{"compound": "Ba2AlTaO6", "space_group": "Fm-3m", "method": "MACE-MPA-0+D3(BJ) (machine-learned potential)", "bulk elastic modulus [GPa]": 170}
{"compound": "MgCdHgS3", "space_group": "Cm", "method": "PET-OMAD-S (machine-learned potential)", "bulk elastic modulus [GPa]": 58}
{"compound": "magnesium zinc oxide (Mg₆ZnO₇)", "space_group": "I4/mmm, No. 139", "method": "PBEsol", "bulk elastic modulus [GPa]": 165}
{"compound": "hafnium titanium tungsten nitride (HfTi₂WN₄)", "space_group": "Pmm2, No. 25", "method": "SevenNet-0 (machine-learned potential)", "bulk elastic modulus [GPa]": 299}
{"compound": "NaCl-type lithium hydride", "method": "PBEsol", "bulk elastic modulus [GPa]": 38, "experiment": "bulk modulus = 33.8 GPa (polycrystal, 298 K, isothermal, 6Li isotope, Murnaghan fit, static compression)"}
{"compound": "Cs2RbSbF6", "space_group": "R3", "method": "PBEsol", "bulk elastic modulus [GPa]": 22}
{"compound": "Hf₃RuCN₃", "space_group": "Pm3̄m, No. 221", "method": "MACE-MPA-0 (machine-learned potential)", "bulk elastic modulus [GPa]": 257}
{"compound": "Pd₂CuZn intermetallic", "space_group": "P4mm, No. 99", "method": "r2SCAN+rVV10", "remark": "doubtful: it relaxed to a cell whose proportions differ from the given one's by over 8%", "bulk elastic modulus [GPa]": 166}
{"compound": "TiNbCu6", "space_group": "P4/mmm", "method": "SevenNet-0 (machine-learned potential)", "bulk elastic modulus [GPa]": 149}
{"compound": "PoTe₃Se₈", "space_group": "P2/m, No. 10", "method": "rVV10", "bulk elastic modulus [GPa]": 33}
{"compound": "CuHg2GaSe3S", "space_group": "Cm", "method": "PET-OMat-S (machine-learned potential)", "bulk elastic modulus [GPa]": 51}
{"compound": "calcium lead tin telluride (CaPb₂SnTe₄)", "space_group": "P4/mmm, No. 123", "method": "PBEsol", "bulk elastic modulus [GPa]": 44}